First-principles data

HSE06 gives Zn2Au2Ba3P4 [P-3m1] (at 4 GPa) a calculated bandgap energy of 0.00 eV.

HSE06 gives Pb2RuLiO6 [R3] a DOS within ~0.2 eV of EF of 0.097 states/eV per atom, a spin polarisation near the Fermi level of -52.65 % and a largest atomic spin magnetic moment of 1.757 μB.